Simulation summary

At the r2SCAN-D4/SMD//B3LYP-D4 level, Si-Si bond breaking by aqueous HF in the presence of acetic acid for silicon modeled as a SiH2(SiH3)-SiH3 cluster (microsolvated by 3 additional H2O, c(preassociated etchant) = 1 mol/L, associative path) (remark: this method missed its lab check) shows a ΔG‡ at 25 °C (maximum rise in G from the reactants or any prior minimum) of 102.1 kJ/mol and a decadic logarithm of the Eyring–Polanyi rate per bond in s⁻¹ at 25 °C with the pre-formed etchant complex at 1 mol dm⁻³ of -5.1.
According to r2SCAN-D4/SMD//B3LYP-D4, Si–O bond rupture in the Si(NH2)(OH)2-OSiH3 cluster model of silicon oxynitride on reaction with H2O in aqueous medium (microsolvated by 3 additional waters, in pure water, associative channel) (remark: this method missed its lab check; probably overstates the barrier, as another protonated group would leave first) has a ΔG‡ at 25 °C (maximum rise in G from the reactants or any prior minimum) of 60.8 kJ/mol and a log10 of the Eyring rate constant per bond (s⁻¹) in pure water at 25 °C of 2.1.